DFT results

Calculations on ordered Mg0.75Cd0.25O in P3m1 (same cell size and shape as Mg3ZnO4) with r2SCAN+D3(BJ) yield a computed band gap of 1.71 eV.
With r2SCAN, we obtain for AgAuIn4 in P4/mmm a mean atomic volume of 23.8 A^3/atom.
With LDA, we obtain for CuPS in Pnma a mean atomic volume of 16.6 A^3/atom.
With HISS, we obtain for OSe2VY in C2/m (P = 2.5 GPa) a highest spin moment of any atom of 1.926 μB.
Calculations on MnGa2S4 in I-4 (-3% biaxial strain in the (001) plane) with HSE06 yield a highest spin moment of any atom of 4.447 μB, a strain-induced change in total energy of 6.639 meV atom⁻¹ and an avg. in-plane stress (+ = tension) of -1.647 GPa.
Calculations on BaMg2Zn in R3m with MACE-MPA-0 (machine-learned potential) yield a softest optical mode frequency at q = 0 (negative if unstable) of 73.17 1/cm.
With r2SCAN+rVV10, we obtain for 1T-silicon ditelluride ((0001) plane strained biaxially by +2.4%) a softest optical mode frequency at q = 0 (negative if unstable) of 78.06 1/cm.
Calculations on MgSe2Sn in R-3m (P = 2 GPa) with HISS yield a computed E_g^dir of 0.700 eV.
With LDA, we obtain for AlNbRu3Ti in Amm2 an average DOS within approximately ±0.2 eV of the Fermi level of 0.208 states/eV per atom.
Calculations on BiCl6HgRb in P312 with PBEsol yield a formation energy per atom of -1.16 eV atom⁻¹.
Calculations on Ta3Ge4Si2 in C222 with LDA yield an average DOS within approximately ±0.2 eV of the Fermi level of 0.348 states/eV per atom.
With SevenNet-0 (machine-learned potential), we obtain for NaO8S2Sc in P-3m1 a mean atomic volume of 14.0 A^3/atom.